Simulation summary

r²SCAN+rVV10 on rev-vdW-DF2 geometries run on bare monoclinic ZrO2(001), ordered monolayer of the sulfonic acid C8H18O3S (R-SO3H → RSO3* + H*, R = octyl, H* on a surface anion) (remark: this kind of calculation missed its lab check; at one density or more, includes a rearrangement of the surface) finished: optimal packing density in terms of energy per molecule, comparing 2.48 and 3.73 = 2.48 molecules/nm²
PBEsol ΔSCF on r²SCAN+rVV10 geometries run on adsorbate-free Ir(111), C atom (in C8H20N2Si; bonded to N and 3 C; C-N 1.51 Å, C-C 1.52 to 1.53 Å) of reacted SiH2(NHtBu)2 (split into C8H20N2Si (on Ir) and 2 × H (on Ir)), surface coverage 0.63 nm⁻² (remark: its lab check passed, but had no case like this; other products may be lower) finished: C 1s BE (vs. E_F, one-point calibration to experiment) = 285.79 eV
DFT-r2SCAN run on amorphous In-Ga-Zn-O (In:Ga:Zn = 5:1:3), H atom (neighbours In at 1.85 Å (which has 4 O); nearest O at 2.59 and 2.70 Å) at an O vacancy with one H 2.3 Å away (charge 0; as H on metal; the missing O was bonded to 3 In and 1 Zn; the metals nearest to the vacant site are In at 1.9 Å, In at 2.0 Å, In at 2.7 Å, Zn at 2.7 Å and In at 3.4 Å) (remark: a learned potential made the glass; the structure isn't a minimum in HSE06; this form is never the stable one in HSE06) finished: site-projected s spin magnetisation (PAW sphere) = 0.025 electrons
HSE06//r²SCAN+rVV10 run on m-WO3(001), initially bare, θ(HBr) = 3.7 nm⁻², reaction HBr(g) → HBr(surface, split or whole), surface unit cell of 1.08 nm² (remark: not checked against measurements) finished: average ΔE of reaction over the coverage range from zero to the present coverage = -0.48 eV, ΔE_r averaged over the coverage interval starting at 2.8 nm⁻² and ending at this coverage = -0.44 eV